DFT results

Calculations on Ta at the W position (TaW) in monoclinic WP2 (substituted fraction x = 1/12) with HSE06 yield a substitution energy of -0.81 eV.

With SOGGA, we obtain for Ga at the Ta position (GaTa) in tetragonal Ta2Co in I4/mcm (substituted fraction x = 1/16) (remark: doubtful: it includes the strain energy of another functional's geometry) a substitution energy of 0.38 eV.